DFT results

Q: What does HSE06 hybrid DFT give for an As-on-Ga substitution in gallium mononitride (charge +1, spin 1/2, about C3v symmetry, nucleus: Ga with 4 N at 1.93 to 1.99 Å, 5.17 Å from the atom with the most spin, mean of 3 alike) (remark: this charge is never the stable one)?
A: The C_Q(⁶⁹Ga) is 19.1 MHz, the η_Q is 0.14, the integrated spin magnetization in the atom's Voronoi volume is 0.009 electrons, the atomic s spin population ρ_s (PAW sphere) is 0.002 electrons, the p-projected spin magnetization within the atom's PAW sphere is 0.004 electrons and the d-orbital spin population in the atom's PAW sphere is 0.002 electrons.